Crystal & Space group & Theory & Rigidity modulus [GPa] & E [GPa] & experiment \\
\hline
Ga₁₂O₁₇S & Cm, no. 8 & DFT (r2SCAN) & 75 & 197 & - \\
KCdZn₂(BO₃)₂F & P3̄1c, no. 163 & DFT (r2SCAN) & 34 & 90 & - \\
TaGa₂Al & I4/mmm, no. 139 & DFT (r2SCAN) & 101 & 245 & - \\
LiBeGaAs₂ & P4̄m2, no. 115 & DFT (r2SCAN) & 58 & 137 & - \\
SrNb₃O₆ & P6̄, no. 174 & DFT (r2SCAN) & 53 & 137 & - \\
Cs₁₂Ag₅BiCuV₅Te₂₄ & F222, no. 22 & r2SCAN+rVV10 & 4 & 12 & - \\
Na₂SrGeSb₂(PO₄)₆ & C2/c, no. 15 & DFT (PBEsol) & 34 & 81 & - \\
K3BiSe4 & Pnma & DFT (r2SCAN) & 6 & 17 & - \\
Ba₁₅BiCu₈W₈O₄₈ & Pm, no. 6 & r2SCAN+U & 57 & 147 & - \\
KYZrO₄ & P4̄2₁m, no. 113 & DFT (PBEsol) & 45 & 115 & - \\
Sc₆Cu₆Be₁₄Zn₃ & R3̄m, no. 166 & DFT (r2SCAN) & 87 & 207 & - \\
PdCu₃ & P4/nmm, no. 129 & DFT (r2SCAN) & 51 & 138 & - \\
Sc₆Sn₇Cl₃₂ & P3̄, no. 147 & r2SCAN+rVV10 & 6 & 17 & - \\
Rb₂GeCl₄ & P2₁2₁2, no. 18 & r2SCAN+rVV10 & 7 & 19 & - \\
CoGaSn & F4̄3m, no. 216 & DFT (r2SCAN) & 46 & 122 & - \\
Cs₂LiAlAs₂ & Pmmn, no. 59 & r2SCAN+rVV10 & 18 & 44 & - \\
SrLa₂Ga₂O₇ & I4/mmm, no. 139 & DFT (r2SCAN) & 81 & 210 & - \\
CuO2 & Pbca & r2SCAN+U+rVV10 & 58 & 152 & - \\
ordered MgIn₀.₂Al₁.₈Te₄ & I4̄, no. 82 & r2SCAN+rVV10 & 17 & 43 & - \\
NiAs-type barium oxide & - & DFT (r2SCAN) & 30 & 78 & BaO (Fm-3m): shear modulus = 36.7 GPa \\
ordered CdSe₀.₂₅S₀.₇₅ & I4/mmm, no. 139 & DFT (r2SCAN) & 37 & 97 & - \\
KPtGa₆ & P4/nbm, no. 125 & DFT (r2SCAN) & 8 & 22 & - \\
CdIn2SnAs4 & I-42m & r2SCAN+rVV10 & 27 & 70 & - \\
Ti₃Si & Pm3̄m, no. 221 & DFT (r2SCAN) & 60 & 158 & - \\